Computed values

1. cubic AlN in Fm-3m, -2.4% biaxial strain in the (001) plane: mBEEF strain energy per atom 17.21 meV per atom, average in-plane stress (tensile positive) -14.37 GPa
2. In5Al3P4Sb4 in R3m: HSE theoretical electronic band gap 0.17 eV
3. trigonal AlIn5As6 in P-31m: PBEsol+D3(BJ) formation energy per atom -0.04 eV/atom
4. orthorhombic Cd2Zn3S3Se2 in Imm2, +1% biaxial strain in the (010) plane: r²SCAN (remark: without LO-TO splitting) highest Γ-point phonon frequency 305 cm⁻¹